DFT results

- diffusion of N along the (11-22)[1-100] symmetric tilt GB in hcp Ru: RPBE (remark: the same calculation in r2SCAN missed its lab check) Em(N_i) along [1-100] 0.96 eV, Em(N_i) along [11-2-3] 0.81 eV